Computed values

| compound | symmetry | system | functional | result | lab value |
|---|---|---|---|---|---|
| In | P-3m1 | - | r2SCAN+rVV10 | computed band gap 0.00 eV | In (I4/mmm): band gap = 0 eV (a metal, no gap) |
| Th3ZrO8 | R-3m | (10-14) surface | r²SCAN | ionization energy 5.92 eV | - |
| AlTe3 | P-3m1, #164 | - | r2SCAN+D4 | density 5.20 g/cm³; energy above competing phases 143 meV/atom | - |
| TiWO4 | P2/m, #10 | - | r2SCAN+U | computed band gap 0.80 eV | - |
| CoPdPt2 | P4/mmm, #123 | - | r²SCAN | largest atomic moment 2.34 μB; magnetisation 0.00 T; size of the spin polarisation at Fermi level 0.00 %; lead of parallel spins over the best other order -16 meV per magnetic atom | - |
| Hf2N2Te | P-3m1 | - | r²SCAN | energy of formation -1.63 eV/atom | - |
| HoScRe3Os (10-11) | P63mc, #186 | - | r²SCAN | surface energy 2.59 J/m2 | - |
| AgCu3I4 | I-42m | (102) surface | r²SCAN | ionization energy 5.13 eV | - |
| Hf12ZrN7 | R-3, #148 | - | r²SCAN | shear modulus 74 GPa; Young's modulus 195 GPa | - |
| Li2La8Si6O25 | P3 | - | r²SCAN | bulk modulus 76 GPa | - |
| Pd4S | C2/m, #12 | - | r²SCAN | energy of formation -0.16 eV/atom | Pd4S (P-421c): formation enthalpy = -69.036 kJ/mol (298 K) |
| Cu2In2TeS3 | C2 | (30-1) surface | r²SCAN | surface energy 0.46 J/m2 | - |